First-principles data

optB88-vdW//r2SCAN+rVV10 gives a full inhibitor layer of octylphosphonic acid (bound by OctPO3H2 → PC8H18O3* + ½ H2) on bare Cu(111) (1.48 nm² cell, 5.4 molecules per nm²) (remark: r2SCAN+rVV10 missed its lab check on layers' densities and losses) a reaction energy per molecule, averaged over the layer of -2.07 eV and a ΔEr of re-attaching the weakest-held molecule of -1.97 eV.